Calculated properties

ThPtGa (No. 189) / GGA-PBEsol / 300 K nanowire resistivity for a square cross section 8 nm on a side 51.7 uOhm cm
TiTaRu2 (No. 225) / r²SCAN / formation energy per atom -0.61 eV/atom